Calculated properties

triclinic (H3O)8NiSn3Cl24·32H2O (P-1, #2); an optimally tuned hybrid (PBE-based); tuned short-range Hartree–Fock exchange fraction: 47.6 %; Wannier function spread (tuning orbital): 1.38 Å²
monoclinic LiSr3AlSb2Se2 (P2/m, #10); an optimally tuned hybrid (PBE-based); tuned short-range Hartree–Fock exchange fraction: 30.2 %; Wannier function spread (tuning orbital): 3.94 Å²